Calculations on In$_{5}$Ga$_{3}$Se$_{5}$S$_{3}$ (space group Cm) with PET-OMat-S+D3(BJ) (machine-learned potential) yield an energy of formation of -0.5 eV/atom.
Calculations on Ti6P2O (space group C2/m) with MACE-MPA-0 (machine-learned potential) yield an energy of formation of -1.3 eV/atom.
With HSE, we obtain for Ta$_{4}$CN (space group C2/m) (remark: doubtful: it includes the strain energy of another functional's geometry) an energy of formation of -0.9 eV/atom.
Calculations on Ir3NiB3 (space group R-3) with r²SCAN yield an energy of formation of -0.2 eV/atom.
With HSE, we obtain for Sc2Zr2Fe2Si3Ge (space group Cm) an energy of formation of -0.6 eV/atom.
With GGA-PBEsol, we obtain for Hf$_{3}$ZrIr$_{4}$Sn$_{4}$ (space group Pm) an energy of formation of -0.6 eV/atom.
With GGA-PBEsol, we obtain for Pb3Se2Te (space group P-3m1) an energy of formation of -0.5 eV/atom.
Calculations on an isolated sheet of HfZrVS$_{6}$ (space group Cm) (1-layer-thick film) with r2SCAN+D3(BJ)-ATM (remark: doubtful: it includes the strain energy of another functional's geometry) yield an energy of formation of -1.5 eV/atom.
Calculations on Ba2Sr7 (space group P-3m1) with GGA-PBEsol yield an energy of formation of 0.0 eV/atom.
With LDA, we obtain for Mg$_{3}$Y$_{3}$PtCu$_{2}$ (space group P$\bar{6}$2m) (remark: doubtful: it includes the strain energy of another functional's geometry) an energy of formation of -0.4 eV/atom.
With r²SCAN, we obtain for Fe7Pt6 (space group R-3m) (remark: doubtful: it includes the strain energy of another functional's geometry) an energy of formation of -0.2 eV/atom.
With GGA-PBEsol, we obtain for Pd$_{3}$AuSb$_{8}$ (space group R$\bar{3}$) an energy of formation of -0.3 eV/atom.
Calculations on CaLa$_{2}$RhS$_{4}$O$_{2}$ (space group P$\bar{1}$) with SevenNet-0 (machine-learned potential) yield an energy of formation of -1.8 eV/atom.
Calculations on La$_{3}$Mo$_{2}$WN$_{6}$ (space group C2/m) with r²SCAN yield an energy of formation of -1.2 eV/atom.
Calculations on Ag$_{4}$TeO$_{4}$S (space group P2$_{1}$3) with LDA (remark: doubtful: it includes the strain energy of another functional's geometry) yield an energy of formation of -0.8 eV/atom.
Calculations on AgSnBi (space group R$\bar{3}$m) with HSE (remark: doubtful: it includes the strain energy of another functional's geometry) yield an energy of formation of 0.1 eV/atom.